Computed values

Q: What does r²SCAN give for an H atom (neighbours Ga at 1.67 Å (which has 3 O), In at 1.99 Å (4 O); nearest O at 2.66 and 2.67 Å) at an O vacancy holding one H (charge +1; as H on metal; the missing O was bonded to 2 In and 1 Ga; nearest metals Ga at 1.9 Å, In at 2.1 Å, In at 2.5 Å, Ga at 3.3 Å and In at 3.7 Å) in amorphous InGaZnO4 of low density (4.75 g/cm³) (remark: such values missed their lab check, which had only other elements; a learned potential made the glass)?
A: The quadrupole coupling C_Q of ²H is 0.062 MHz and the field-gradient asymmetry η is 0.37.